Q: What does scalar-relativistic r²SCAN give for a single gas-phase pair of neutral Sc atoms (zero of energy at infinitely separated atoms, lowest electronic state obtained) (remark: not checked against measurements)?
A: The interaction potential at an internuclear distance of 1.1 Å is 50.58 eV, the interaction potential at an internuclear distance of 1.2 Å is 33.04 eV, the interaction potential at an internuclear distance of 1.3 Å is 21.28 eV, the interaction potential at an internuclear distance of 1.4 Å is 13.36 eV, the interaction potential at an internuclear distance of 1.5 Å is 8.117 eV and the interaction potential at an internuclear distance of 1.6 Å is 4.642 eV.